Calculated properties

| formula | symmetry | functional | result |
|---|---|---|---|
| Al11 Ho3 | #71 | GGA-PBE | density 4.85 g/cm³; ΔE vs. competing phases 44 meV atom⁻¹; Fermi-level density of states 0.34 per eV per atom |
| sodium plumbate (Na<sub>2</sub>PbO<sub>3</sub>) | #71 | r²SCAN | shear modulus 57 GPa; Young's modulus 139 GPa |